| Compound | Space group | Theory | Donor Bohr radius [Å] | ε_static (point-charge screening) |
|---|---|---|---|---|
| NaLiHfZr3N6 | P3112 | PBEsol | 214.9 | 176.9 |